[r2SCAN ΔSCF] gallium zinc oxide (amorphous, 1 Ga per 1 Zn), Ga atom (neighbours O at 1.82, 1.86 and 1.88 Å; H at 1.57 Å; nearest metal Zn at 3.04 Å; 1.57 Å from the defect) at interstitial H (charge -1; as H on metal; nearest metals Ga at 1.6 Å, Ga at 2.2 Å, Ga at 3.0 Å, Zn at 3.1 Å and Zn at 3.3 Å) (remark: not checked against measurements; a learned potential made the glass; usually not the lowest form at this charge; without the cell's charged background, about 0.2 eV higher per unit of positive charge): ΔBE(Ga 2p) relative to the Ga mean in the defect-free film = -0.22 eV
[HISS] monoclinic hafnia, La-on-Hf substitution, μ_tot(q = 0) = 1 μB, μ_tot(q = -1) = 0 μB (remark: such values missed their lab check): full width at half maximum of the emission band at 0 K for electron capture at charge 0 = 0.64 eV
[r2SCAN+rVV10] α-PbO2-structured TiO2 with 5 Ge replacing Ti for every 8 formula units, stress-free P1 structure, one SQS configuration (remark: not checked against measurements; the α-PbO2-type cell's phonons weren't tested): average Ge bond length = 1.899 Å, effective CN of Ge atoms = 5.9, average Ti bond length = 1.936 Å, effective CN of Ti atoms = 5.7
[PBEsol at r2SCAN's lattice] α-quartz silicon dioxide (P3221, No. 154), B-on-Si substitution complexed with Na at an interstitial site, charge +1, C1 symmetry, local vibrational mode: the 3rd highest of 4, in a phonon gap (remark: its lab check passed, but had no case like this): harmonic wavenumber = 900 cm⁻¹